Calculated properties

crystal & symmetry & case & theory & remark & result \\
\hline
rutile TiO2 & P42/mnm & Os on Ti's site, charge 0, spin 1, about D2h symmetry, nucleus: Os with 6 O at 1.95 to 2.01 Å, part of the defect and with the most spin & HSE06 & - & N↑ − N↓ in the atom's Voronoi cell 1.438 electrons; PAW-sphere s spin population of the atom 0.069 electrons; p-projected spin magnetization within the atom's PAW sphere 0.011 electrons; d contribution to the site's PAW-sphere spin magnetisation 1.453 electrons; f-orbital spin population in the atom's PAW sphere -0.011 electrons \\
periclase (MgO) & - & Pb-on-Mg substitution, charge +1, spin 1/2, about Oh symmetry, nucleus: Pb with 6 O at 2.24 Å, part of the defect and with the most spin & HSE06 & - & N↑ − N↓ in the atom's Voronoi cell 0.294 electrons; PAW-sphere s spin population of the atom 0.334 electrons; p-projected spin magnetization within the atom's PAW sphere -0.024 electrons; d contribution to the site's PAW-sphere spin magnetisation -0.002 electrons \\
diamond cubic Si & - & defect pair of a substitutional Pt dopant and a substitutional S dopant, charge +1, spin 1/2, about C1 symmetry, nucleus: Pt with 3 Si at 2.33 to 2.35 Å and 1 S at 2.45 Å, part of the defect and with the most spin & DD-PBE0 on HSE06 geometries & - & N↑ − N↓ in the atom's Voronoi cell 0.224 electrons \\
cubic diamond (C) & - & substitutional Hg dopant, charge -1, spin 1/2, about C3v symmetry, nucleus: C with 4 C at 1.54 to 1.57 Å, 4.7 Å from the atom with the most spin, mean of 3 alike & r²SCAN on HSE06 geometries & - & N↑ − N↓ in the atom's Voronoi cell 0.007 electrons \\
bixbyite In$_{2}$O$_{3}$ & Ia$\bar{3}$ & defect pair of a Hf-on-In substitution and a native O interstitial, charge 0, spin 1/2, on the In site with 6 O at a mean 2.19 Å, about C1 symmetry, nucleus: Hf with 7 O at 2.01 to 2.21 Å, part of the defect, 2.01 Å from the atom with the most spin & HSE06 & this charge is never the stable one & N↑ − N↓ in the atom's Voronoi cell -0.019 electrons; PAW-sphere s spin population of the atom -0.001 electrons; p-projected spin magnetization within the atom's PAW sphere -0.001 electrons; d contribution to the site's PAW-sphere spin magnetisation -0.019 electrons \\
monoclinic HfO2 & P21/c & N on O's site next to interstitial Cu, charge -1, spin 1/2, on the O site with 4 Hf at a mean 2.20 Å, about C1 symmetry, nucleus: Hf with 7 O at 2.09 to 2.24 Å and 1 Cu at 2.72 Å, 2.72 Å from the atom with the most spin & DD-PBE0 on HSE06 geometries & this charge is never the stable one & N↑ − N↓ in the atom's Voronoi cell 0.106 electrons \\
monoclinic ZrO$_{2}$ & P2$_{1}$/c & defect pair of a Cl-on-O substitution and a Ge-on-Zr substitution, charge 0, spin 1/2, on the O site with 3 Zr at a mean 2.09 Å, about C1 symmetry, nucleus: Ge with 4 O at 1.82 to 2.16 Å and 1 Cl at 2.43 Å, part of the defect and with the most spin & PBEsol on HSE06 geometries & this charge is never the stable one & N↑ − N↓ in the atom's Voronoi cell 0.382 electrons \\
zinc-blende GaAs & F-43m & Pt on Ga's site, charge +1, spin 1, about Cs symmetry, nucleus: Ga with 4 As at 2.44 to 2.47 Å, 4.04 Å from the atom with the most spin, mean of 3 alike & HSE06 & the ground state is unsure; sensitive to the k-mesh & N↑ − N↓ in the atom's Voronoi cell 0.026 electrons; PAW-sphere s spin population of the atom 0.005 electrons; p-projected spin magnetization within the atom's PAW sphere 0.014 electrons; d contribution to the site's PAW-sphere spin magnetisation 0.005 electrons \\
cubic InP & F$\bar{4}$3m & Fe-on-In substitution, charge -1, spin 2, about D2d symmetry, nucleus: P with 1 Fe at 2.43 Å and 3 In at 2.54 to 2.55 Å, 2.43 Å from the atom with the most spin, mean of 4 alike & HSE06 & - & N↑ − N↓ in the atom's Voronoi cell 0.026 electrons; PAW-sphere s spin population of the atom 0.004 electrons; p-projected spin magnetization within the atom's PAW sphere -0.002 electrons; d contribution to the site's PAW-sphere spin magnetisation 0.003 electrons \\
w-AlN & - & Tc-on-Al substitution, charge -2, spin 2, about Cs symmetry, nucleus: Tc with 4 N at 2.13 to 2.28 Å, part of the defect and with the most spin & DD-PBE0 on HSE06 geometries & - & N↑ − N↓ in the atom's Voronoi cell 2.922 electrons \\
alpha-quartz SiO$_{2}$ & P3$_{2}$21 & defect pair of an Al-on-Si substitution and a K interstitial defect, charge +1, spin 1/2, about C1 symmetry, nucleus: Si with 4 O at 1.60 to 1.63 Å, 3.47 Å from the atom with the most spin & r²SCAN on HSE06 geometries & HSE06, which gave the structure, may spread the hole too far & N↑ − N↓ in the atom's Voronoi cell -0.002 electrons \\
HfZrO$_{4}$ & Pc & defect pair of an Al-on-Hf substitution and a Ta-on-Hf substitution, polar orthorhombic phase, Hf and Zr in alternate (001) planes, charge +1, spin 1/2, about C1 symmetry, nucleus: Hf with 7 O at 2.02 to 2.47 Å, 2.47 Å from the atom with the most spin & PBEsol on HSE06 geometries & - & N↑ − N↓ in the atom's Voronoi cell -0.005 electrons \\
hexagonal La$_{2}$O$_{3}$ & - & defect pair of a N-on-O substitution and a N-on-O substitution, charge +1, spin 1/2, on the O site with 6 La at a mean 2.73 Å and the O site with 4 La at a mean 2.39 Å, about Cs symmetry, nucleus: La with 2 N at 2.34 to 2.70 Å and 5 O at 2.35 to 3.01 Å, 2.7 Å from the atom with the most spin, mean of 2 alike & DD-PBE0 on HSE06 geometries & this charge is never the stable one & N↑ − N↓ in the atom's Voronoi cell 0.007 electrons \\
ZrSiO$_{4}$ & I4$_{1}$/amd & defect pair of a F-on-O substitution and a La-on-Zr substitution, charge -1, spin 1/2, about Cs symmetry, nucleus: Zr with 7 O at 2.14 to 2.35 Å and 1 F at 2.38 Å, with the most spin & r²SCAN on HSE06 geometries & this charge is never the stable one & N↑ − N↓ in the atom's Voronoi cell 0.660 electrons \\
3C-SiC & F$\bar{4}$3m & Fe-on-Si substitution, 3C polytype, charge 0, spin 2, about C3v symmetry, nucleus: Fe with 4 C at 1.97 to 1.99 Å, part of the defect and with the most spin & DD-PBE0 on HSE06 geometries & may be spin-contaminated & N↑ − N↓ in the atom's Voronoi cell 3.424 electrons \\
zinc-blende GaP & F-43m & Mg on Ga's site next to a vacancy of P, charge -1, spin 1/2, about Cs symmetry, nucleus: P with 4 Ga at 2.35 to 2.38 Å, 5.85 Å from the atom with the most spin, mean of 2 alike & HSE06 & - & N↑ − N↓ in the atom's Voronoi cell 0.034 electrons; PAW-sphere s spin population of the atom 0.005 electrons; p-projected spin magnetization within the atom's PAW sphere 0.016 electrons; d contribution to the site's PAW-sphere spin magnetisation 0.001 electrons \\